Crystal; System; Functional; Remark; Result
amorphous hydrogenated silicon-rich nitride (SiN:H) with 13 atomic percent hydrogen (simulation cell Si52N56H16); reaction Si-N + H2 → Si-H + H-N of one molecule with one Si-N bond, one typical bond, r = 1.71 Å, θ(Si–N–Si) = 105°/117° to it, nearest neighbors of attacked Si: 4 N, of leaving N: 3 Si; r2SCAN+rVV10; the glass is a bond-switching model; zero-point correction to the energy of the molecule beside the bond before it reacts (relative to the free gas and the empty glass) 0.08 eV
hydrogenated amorphous silicon carbon nitride (SiCN:H) with 39 at.% H (model composition Si36N22C28H54); reaction Si-C + NH3 → Si-NH2 + H-C of one molecule with one Si-C bond, one representative bond, r = 1.85 Å, attacked atom Si (neighbors H ×1, N ×1, C ×2), leaving atom C (neighbors H ×1, Si ×3, angles to the bond 106°/110°/116°); r2SCAN+rVV10; the glass is a bond-switching model; "zero-point correction to the energy of the molecule beside the bond before it reacts (relative to the free gas and the empty glass) 0.07 eV; zero-point correction to the reaction energy (from the free gas and the empty glass) 0.10 eV"